Computed values

| Formula | Symmetry | Case | Functional | Remark | Result |
|---|---|---|---|---|---|
| NbWMoSe6 | Cm, No. 8 | under biaxial strain of -3% in the (010) plane, other dimensions fixed | HSE06+D3(BJ) | - | calculated VBM–CBM gap 0.00 eV |
| Fe5Pb | P4/mmm | - | r²SCAN+rVV10 | - | cell volume per atom 14.1 Å³/atom |
| Mg2CdPbSeTe3 | Pm, No. 6 | - | HSE06 | - | cell volume per atom 34.2 Å³/atom |
| CaZrPb2O6 | F-43m, No. 216 | with the lattice vectors of CaTiPb2O6 | HSE06 | - | mean NN distance 2.174 Å; average distance from the Zr site to its 6 nearest neighbors 1.997 Å |
| PdPt4 | C2/m, No. 12 | ε_[010] = +1%, uniaxial | LDA | - | DOS near E_F (about ±0.2 eV) 1.901 states/eV per atom |
| LiH4PCO3 | P2_1/c, No. 14 | - | r²SCAN+D3(BJ) | doubtful | orientationally averaged effective hole mass (harmonic average) 4.129 m0 |
| MoCo4Pt | F-43m, No. 216 | +2% isotropic strain within the (001) plane | PBEsol | - | ρ 12.30 g cm⁻³; mean NN distance 2.435 Å; d_min(Mo–first shell) 2.676 Å; longest Mo bond length in the first coordination shell 2.849 Å; perpendicular strain ε_⊥ along the (001) normal -1.543 % |
| HfTiTa2Si8 | P2, No. 3 | +6.75% [001]/[010] shear strain | rev-vdW-DF2 | - | DOS near E_F (about ±0.4 eV) 0.285 states/eV per atom; E(ε) − E(0) 20.64 meV/atom; shearing stress 6.598 GPa |